Calculated properties

r2SCAN+rVV10 predicts that the reaction O-Si(NCO)3* + NH3 → O-Si(NCO)2(NH2)* + HNCO (co-reactant's ligand exchange; following O-H* + Si(NCO)4 → O-Si(NCO)3* + HNCO; the grafted Si is bonded to one O of the surface) on SiO₂(101) (α-cristobalite, 4.9 single silanols/nm²) (A_cell = 1.63 nm²) (remark: not checked against measurements; the reference surface relaxed to a lower form) has an adsorption energy before reaction (negative if bound) of -0.74 eV and a reaction energy (from the separated reactants to the separated products, at the best site found) of 0.10 eV. rev-vdW-DF2//r2SCAN+rVV10 predicts that the etch step (*Si)3SiCl + Br2(g) → (*Si)2SiBrCl + *SiBr (Br2 breaking the Si-Si back bond) on Si(111), with one Cl on each top Si atom (1.15 nm² cell) (remark: not checked against measurements) has an adsorption energy before reaction (negative if bound) of -0.18 eV. HSE06-D3(BJ)//r2SCAN+rVV10 gives the etch step F2(g) → F (on a further Ge) + F (on the site's neighbour Ge and the site's own Ge), with the surface's Ge-Ge (the named bond) parted (the first reaction of F2 near the Ge-Ge back bond of (*Ge)2GeF2; once the site has reacted with 1 HF) on H-Ge(111) surface with each top Ge atom singly terminated (A_cell = 1.25 nm²) (remark: not checked against measurements; its electronic state is in doubt) an adsorption energy before reaction (negative if bound) of -0.05 eV.